- hexagonal CSeY₂ in P6₃/mmc, No. 194: PET-OMAD-S (machine-learned potential) formation enthalpy -1.22 eV per atom
- YLuO3 in Pnma, +4.5% biaxial strain in the (001) plane: r²SCAN energy relative to the unstrained structure 45.08 meV per atom, mean in-plane normal stress in the tension-positive convention 11.18 GPa